{"compound": "α-cristobalite SiO2(101) with 4.9 single silanols per nm²", "system": "band of the O-H stretch of weakly hydrogen-bonded OH bonded to Si (one mode per cell) at the reacting site after the step O-H* + Ir(MeCp)(chd) → O-Ir(chd)* + MeCpH (chd = 1,3-cyclohexadiene), 1.6 nm² cell", "method": "rev-vdW-DF2", "remark": "the product may have lower forms", "mean internuclear distance r of the bonds taking part in the stretch [angstrom]": 0.974}
{"compound": "(0001) face of beta-Si3N4 carrying 6.0 NH2 sites and 6.0 NH sites per nm²", "system": "band of the antisymmetric N-H stretch of weakly hydrogen-bonded NH2 bonded to Hf and Si (one mode per cell) at the reacting site before the step N-HfCl2(NH2)* + NH3 → N-HfCl(NH2)2* + HCl (earlier: HfCl4 binds at N-H and loses Cl as HCl, then NH3 replaces the grafted group's Cl with NH2, releasing HCl), 1.5 nm² supercell", "method": "r²SCAN+rVV10", "mean internuclear distance r of the bonds taking part in the stretch [angstrom]": 1.012, "Cartesian interatomic force constant along the bond [eV/Å²]": 41.5, "H-bond length d(H···N) [angstrom]": 2.37}
{"compound": "amorphous InGaZnO4 with 6.9 OH per nm²", "system": "band of the antisymmetric Al-C stretch of CH3 bonded to Al (mixed with the skeletal bend at Al bonded to two C and two O; one mode per cell) at the reacting site before the step O-H* + O-AlMe2* → (O)2AlMe* + CH4 (earlier: AlMe3 monomer binds at O-H and loses Me as CH4), 1.2 nm² cell", "method": "r²SCAN+rVV10", "remark": "one small patch, and a learned potential made the glass", "mean internuclear distance r of the bonds taking part in the stretch [angstrom]": 1.967}